First-principles data

Formula, Space group, Theory, Result
Y3PdAl3Sn2, "P-62m, No. 189", DFT-r2SCAN, 4d-projected electron count per Y site in the occupied bands 2.2; normalized first moment of the occupied Y 4d projected density of states about EF -2.46 eV; 4d-projected electron count per Pd site in the occupied bands 9.2; normalized first moment of the occupied Pd 4d projected density of states about EF -4.04 eV; 3p-projected electron count per Al site in the occupied bands 2.2; normalized first moment of the occupied Al 3p projected density of states about EF -3.40 eV
HfZrFeCo, "F-43m, No. 216", DFT-r2SCAN, 3d-projected electron count per Co site in the occupied bands 7.8; normalized first moment of the occupied Co 3d projected density of states about EF -2.23 eV
Rb3CuGe4, Pmmn, DFT-r2SCAN, 4p-projected electron count per Rb site in the occupied bands 6.0; occupied Rb 4p band center relative to the valence band maximum -12.01 eV; 3d-projected electron count per Cu site in the occupied bands 9.8; occupied Cu 3d band center relative to the valence band maximum -2.26 eV; 4s-projected electron count per Ge site in the occupied bands 1.6; occupied Ge 4s band center relative to the valence band maximum -7.04 eV
bismuth chloride, "Pnma, No. 62", r2SCAN+rVV10, 6s-projected electron count per Bi site in the occupied bands 2.0; occupied Bi 6s band center relative to the valence band maximum -8.84 eV; 6p-projected electron count per Bi site in the occupied bands 1.8; 3p-projected electron count per Cl site in the occupied bands 5.4; occupied Cl 3p band center relative to the valence band maximum -1.44 eV